DFT results

Within harmonic transition-state theory on r2SCAN+rVV10//rev-vdW-DF2, the transfer of one hydrogen atom from CH3CH2OH* to the surface, leaving CH3CH2O*, on Ru(0001) initially covered with 1.9 EtCp groups/nm² (1.59 nm² surface supercell) (remark: the same calculation in rev-vdW-DF2 missed its lab check on clean surfaces' barriers; any barrier to entering the layer is left out) is found to have a log10(reaction probability per collision from the gas) at 300 °C, site blocking by the layer ignored of -1.1.
MoO2Cl2(ads) → MoOCl2(ads) + O(ads) on Mo(110) at a NH precoverage of 7.1 nm⁻² (1.12 nm² surface supercell) was studied in harmonic transition-state theory on optB88-vdW//rev-vdW-DF2 (remark: the same calculation in rev-vdW-DF2 missed its lab check on clean surfaces' barriers; the layer has a lower arrangement that the search missed; the layer rearranges into a higher form than its reference, and a lower one may exist; the search may have missed a lower arrangement of the layer; may be too fast, as any rise to the separated fragments isn't counted), where its log10(reaction probability per collision from the gas) at 300 °C, site blocking by the layer ignored equals 0.0.